Simulation summary

Y2Ga2AlN5 (space group #166) was studied in PET-OMat-S (machine-learned potential), where its Hill shear modulus equals 74.66 GPa, its E_VRH equals 195.5 GPa, its elastic stiffness coefficient c11 equals 309.1 GPa, its elastic stiffness coefficient c12 equals 122.7 GPa, its elastic stiffness coefficient c13 equals 76.85 GPa and its elastic stiffness coefficient c33 equals 368.2 GPa.
Within PET-OMAD-S (machine-learned potential), SrZnInAl2 (space group #44) is found to have a Hill shear modulus of 33.59 GPa, an E_VRH of 82.89 GPa, a Voigt-Reuss-Hill Poisson ratio ν_VRH of 0.234, a v_L (polycrystal) of 4.468 km s⁻¹, a polycrystalline shear wave velocity of 2.634 km s⁻¹ and an elastic-constant Debye temperature T_D of 309.8 K.
Within PET-OMat-S (machine-learned potential), Mg4ZnSe5 (space group I-4m2) is found to have a Hill shear modulus of 17.05 GPa, an E_VRH of 45.54 GPa, an elastic stiffness coefficient c11 of 74.35 GPa, an elastic stiffness coefficient c12 of 24.29 GPa, an elastic stiffness coefficient c13 of 39.04 GPa and an elastic stiffness coefficient c33 of 61.71 GPa.
Within MACE-MPA-0 (machine-learned potential), La2Cr4Si3GeC2 (space group #107) is found to have a Hill shear modulus of 86.70 GPa, an E_VRH of 214.4 GPa, a highest zone-center phonon frequency of the computed cell of 528.8 cm^-1, a Voigt-Reuss-Hill Poisson ratio ν_VRH of 0.236, a v_L (polycrystal) of 6.362 km s⁻¹ and a polycrystalline shear wave velocity of 3.738 km s⁻¹.
Mo8Pd (space group #139) was studied in PET-MAD-S 1.6 (machine-learned potential), where its Hill shear modulus equals 76.18 GPa, its E_VRH equals 202.0 GPa, its elastic stiffness coefficient c11 equals 290.4 GPa, its elastic stiffness coefficient c12 equals 150.4 GPa, its elastic stiffness coefficient c13 equals 128.6 GPa and its elastic stiffness coefficient c33 equals 343.0 GPa.
AgHg2I5 (space group #1) was studied in MACE-MPA-0+D3(BJ) (machine-learned potential), where its Hill shear modulus equals 4.83 GPa, its E_VRH equals 12.53 GPa, its Voigt-Reuss-Hill Poisson ratio ν_VRH equals 0.299, its v_L (polycrystal) equals 1.662 km s⁻¹, its polycrystalline shear wave velocity equals 0.890 km s⁻¹ and its elastic-constant Debye temperature T_D equals 87.31 K.
Within SevenNet-l3i5 (machine-learned potential), Be3MgSeTe3 (space group R3m) is found to have a Hill shear modulus of 16.52 GPa, an E_VRH of 43.87 GPa, an elastic stiffness coefficient c11 of 64.16 GPa, an elastic stiffness coefficient c12 of 28.77 GPa, an elastic stiffness coefficient c13 of 25.97 GPa and an elastic stiffness coefficient c33 of 97.26 GPa.
AuPd2Al4 (space group #65) was studied in PET-OMat-S (machine-learned potential), where its Hill shear modulus equals 46.38 GPa, its E_VRH equals 124.3 GPa, its Voigt-Reuss-Hill Poisson ratio ν_VRH equals 0.341, its v_L (polycrystal) equals 5.041 km s⁻¹, its polycrystalline shear wave velocity equals 2.479 km s⁻¹ and its elastic-constant Debye temperature T_D equals 327.0 K.
Rb3AgF4 (space group Immm) was studied in PET-MAD-S 1.6 (machine-learned potential), where its Hill shear modulus equals 7.17 GPa, its E_VRH equals 19.95 GPa, its highest zone-center phonon frequency of the computed cell equals 327.9 cm^-1, its Voigt-Reuss-Hill Poisson ratio ν_VRH equals 0.392, its v_L (polycrystal) equals 3.015 km s⁻¹ and its polycrystalline shear wave velocity equals 1.273 km s⁻¹.
V5RhZn2 (space group #115) was studied in MACE-MPA-0 (machine-learned potential), where its Hill shear modulus equals 55.12 GPa, its E_VRH equals 146.8 GPa, its elastic stiffness coefficient c11 equals 238.2 GPa, its elastic stiffness coefficient c12 equals 75.58 GPa, its elastic stiffness coefficient c13 equals 105.3 GPa and its elastic stiffness coefficient c33 equals 265.2 GPa.
Within GGA-PBEsol, Rb2Pt (space group #225) is found to have a Hill shear modulus of 6.87 GPa, an E_VRH of 17.96 GPa, an elastic stiffness coefficient c11 of 28.07 GPa, an elastic stiffness coefficient c12 of 9.17 GPa and an elastic stiffness coefficient c44 of 5.54 GPa.
Within r²SCAN, BaAgP (space group P-6m2) is found to have a Hill shear modulus of 33.61 GPa, an E_VRH of 84.02 GPa, an elastic stiffness coefficient c11 of 119.2 GPa, an elastic stiffness coefficient c12 of 41.32 GPa and an elastic stiffness coefficient c13 of 23.91 GPa.
Hf2CSe (space group R-3m) was studied in PET-MAD-S 1.6 (machine-learned potential), where its Hill shear modulus equals 114.5 GPa, its E_VRH equals 273.9 GPa, its elastic stiffness coefficient c11 equals 298.4 GPa, its elastic stiffness coefficient c12 equals 68.86 GPa, its elastic stiffness coefficient c13 equals 74.08 GPa and its elastic stiffness coefficient c33 equals 323.2 GPa.
Within MACE-MPA-0 (machine-learned potential), Na2Pd3 (space group #71) is found to have a Hill shear modulus of 12.88 GPa, an E_VRH of 35.19 GPa, a Voigt-Reuss-Hill Poisson ratio ν_VRH of 0.366, a v_L (polycrystal) of 3.271 km s⁻¹, a polycrystalline shear wave velocity of 1.506 km s⁻¹ and an elastic-constant Debye temperature T_D of 182.1 K.
Within SevenNet-l3i5 (machine-learned potential), MnSiAl (space group #131) is found to have a Hill shear modulus of 47.81 GPa, an E_VRH of 130.0 GPa, an elastic stiffness coefficient c11 of 278.4 GPa, an elastic stiffness coefficient c12 of 54.91 GPa, an elastic stiffness coefficient c13 of 121.0 GPa and an elastic stiffness coefficient c33 of 241.1 GPa.
InAl3AsSb3 (space group #160) was studied in SevenNet-0 (machine-learned potential), where its Hill shear modulus equals 17.31 GPa, its E_VRH equals 46.40 GPa, its elastic stiffness coefficient c11 equals 72.13 GPa, its elastic stiffness coefficient c12 equals 36.84 GPa, its elastic stiffness coefficient c13 equals 35.06 GPa and its elastic stiffness coefficient c33 equals 77.47 GPa.
Mo6RuCo (space group #200) was studied in PET-OMat-S (machine-learned potential), where its Hill shear modulus equals 100.0 GPa, its E_VRH equals 265.5 GPa, its elastic stiffness coefficient c11 equals 417.6 GPa, its elastic stiffness coefficient c12 equals 174.5 GPa, its elastic stiffness coefficient c44 equals 87.81 GPa and its Voigt-Reuss-Hill Poisson ratio ν_VRH equals 0.327.
Within PET-OMat-S (machine-learned potential), YTiCu2 (space group #123) is found to have a Hill shear modulus of 33.68 GPa, an E_VRH of 89.63 GPa, an elastic stiffness coefficient c11 of 114.0 GPa, an elastic stiffness coefficient c12 of 75.27 GPa, an elastic stiffness coefficient c13 of 67.16 GPa and an elastic stiffness coefficient c33 of 150.3 GPa.
Within PET-OMAD-S (machine-learned potential), CsK3Cl4 (space group #65) is found to have a Hill shear modulus of 8.67 GPa, an E_VRH of 21.99 GPa, a Voigt-Reuss-Hill Poisson ratio ν_VRH of 0.268, a v_L (polycrystal) of 3.338 km s⁻¹, a polycrystalline shear wave velocity of 1.880 km s⁻¹ and an elastic-constant Debye temperature T_D of 193.8 K.
Within MACE-MPA-0+D3(BJ) (machine-learned potential), MgCdZn3Te5 (space group #160) is found to have a Hill shear modulus of 15.43 GPa, an E_VRH of 41.75 GPa, an elastic stiffness coefficient c11 of 73.02 GPa, an elastic stiffness coefficient c12 of 35.91 GPa, an elastic stiffness coefficient c13 of 31.68 GPa and an elastic stiffness coefficient c33 of 82.33 GPa.
LiCuIn2Te2Se2 (space group #42) was studied in PBE0-1/3, where its Hill shear modulus equals 18.79 GPa, its E_VRH equals 49.00 GPa, its highest zone-center phonon frequency of the computed cell equals 343.2 cm^-1, its excess enthalpy over a mechanical mixture of I-42m LiCuIn2Te4 and I-42m LiCuIn2Se4 equals 16.02 meV/atom, its Voigt-Reuss-Hill Poisson ratio ν_VRH equals 0.304 and its v_L (polycrystal) equals 3.562 km s⁻¹.
Within PET-OMat-S (machine-learned potential), GaAl4P4As (space group #160) is found to have a Hill shear modulus of 45.82 GPa, an E_VRH of 114.8 GPa, an elastic stiffness coefficient c11 of 146.7 GPa, an elastic stiffness coefficient c12 of 47.35 GPa, an elastic stiffness coefficient c13 of 38.06 GPa and an elastic stiffness coefficient c33 of 156.8 GPa.
Within PET-MAD-S 1.6 (machine-learned potential), In2Ga3Sb5 (space group #160) is found to have a Hill shear modulus of 24.36 GPa, an E_VRH of 61.80 GPa, an elastic stiffness coefficient c11 of 79.76 GPa, an elastic stiffness coefficient c12 of 27.22 GPa, an elastic stiffness coefficient c13 of 23.94 GPa and an elastic stiffness coefficient c33 of 90.74 GPa.
Within EAM (force field), TiAg2 (space group P4/nmm) is found to have a Hill shear modulus of 29.40 GPa, an E_VRH of 80.15 GPa, an elastic stiffness coefficient c11 of 149.2 GPa, an elastic stiffness coefficient c12 of 53.97 GPa, an elastic stiffness coefficient c13 of 88.31 GPa and an elastic stiffness coefficient c33 of 118.6 GPa.